Simulation summary

hexagonal CuHfO3 [P6_3mc, #186]
functional: r2SCAN+U
computed least direct gap: 1.76 eV

orthorhombic AgNaPdSe2 [Cmc2_1, #36]
functional: HSE06
computed least direct gap: 1.39 eV

monoclinic IrO4Y [P2_1/c, #14]
functional: r2SCAN
computed least direct gap: 0.23 eV

zinc blende Ge0.5Si0.5 [F-43m, #216]
functional: HSE06
computed least direct gap: 2.55 eV